SnTiBa$_{2}$O$_{6}$ (P4/mmm, No. 123), under uniaxial strain of +4.5% in the [110] direction | LDA (VWN) | harmonic average of the effective mass of holes over crystal directions 1.133 m_e
GaInB$_{2}$N$_{4}$ (P3m1, No. 156) | GGA-PBE | harmonic average of the effective mass of holes over crystal directions 0.538 m_e